Compound	Space group	Functional	Remark	ΔE$_{mix}$ vs. P63/mmc BaNiO$_3$ and P63/mmc SrNiO$_3$ [meV/atom]
barium strontium nickel oxide (BaSrNi$_2$O$_6$)	P$\bar{6}$m2	HISS+SOC	doubtful: the cell and its end members may not have kept one structure	12.18